When MgVO3 (Cmcm, orthorhombic) (-2% uniaxial strain along [001]) is calculated with DFT-HSE06, the maximum site-projected spin moment is 0.783 μ_B, the strain-induced change in total energy is 3.813 meV/atom and the σ_uniaxial (tensile > 0) is -4.424 GPa.